Calculated properties

Within hybrid DFT (HSE06), an added F atom (bonded to 1 Al at 1.79 Å; 2.2 Å into the amorphous Al2O3 from the interface) at an As dangling bond (backed by two Ga and one In) with added F (charge -2; 0.7 Å into the amorphous Al2O3 from the interface) in a stack of Al2O3/In0.5Ga0.5As(110) stack (remark: one small model of the interface; the alloy is an ordered stand-in; the passivant doesn't stay bonded at the defect; the defect has rebonded away from its first site) is found to have a ground-state intrinsic atomic orbital (IAO) charge on the fluorine atom of -0.57 e.